First-principles data

WV(001) surface (space group Imma, orthorhombic), thickness t = 4.3 Å by PBEsol -> surface energy γ 3.28 J/m^2
MnRb2I6(111) surface (space group Fm-3m, cubic), thickness t = 12.8 Å by PBEsol+SOC (remark: doubtful: it includes the strain energy of another functional's geometry) -> surface energy γ 0.07 J/m^2
LaLiGe2(001) surface (space group Pnma, orthorhombic), thickness t = 5.4 Å by MACE-MPA-0 (machine-learned potential) -> surface energy γ 0.87 J/m^2
GeS2(100) surface (space group Fdd2, orthorhombic), thickness t = 11.9 Å by PBEsol (remark: doubtful: the cells may differ in a second way, such as a distortion that only some of them made, so their differences needn't come from the stated change) -> surface energy γ 0.36 J/m^2